First-principles data

silicon (100) surface in the 2×1 reconstruction with one chlorine atom at each end of every dimer, etch step (*Si)2(*SiCl)CCl + HCl(g) → (*Si)2CHCl + *SiCl2 (HCl breaking the C-Si dimer bond; C in place of the reacting Si atom), 1.18 nm² cell | r²SCAN+rVV10 (remark: so low a frequency is only rough) | lower bound on the transition state's imaginary frequency: 188 cm-1
a-In–Ga–Zn–O with cation ratio In:Ga:Zn = 1:3:2, O atom (bonded to 2 Ga and 2 Zn at 1.88 to 2.03 Å), defect-free, quenched sample 6 | HSE06 on r²SCAN geometries (remark: such values missed their lab check; a learned potential made the glass; the sign means little, as η is near 1) | quadrupole coupling C_Q of ¹⁷O: 1.97 MHz
adsorbate-free TiC(100), ordered monolayer of the carboxylic acid C5H10O2 (R-COOH → RCOO* + ½ H2, R = butyl), 3.57 molecules per nm², 1 per cell | rev-vdW-DF2 (remark: this kind of calculation missed its lab check; such changes were mostly too negative) | change in work function on coating: -0.33 eV
six-coordinate site of α-AlF3(01-12), ligand transfer F* + Si(CH3)3(NMe2) → NMe2* + SiF(CH3)3, which hands NMe2 to a top Al atom (originally bonded to 6 F), 1.92 nm² cell | RPBE//r²SCAN+rVV10 (remark: r2SCAN+rVV10 missed its lab check on barriers; a higher saddle may lie on the way; the barrier may be largely the molecule's release from another site) | activation barrier (from the adsorbed state): 0.72 eV | transition-state energy (relative to the separated reactants): 1.27 eV | reverse barrier (from the adsorbed products): 1.02 eV | overall barrier (largest rise from any state to a later one, desorption included): 1.27 eV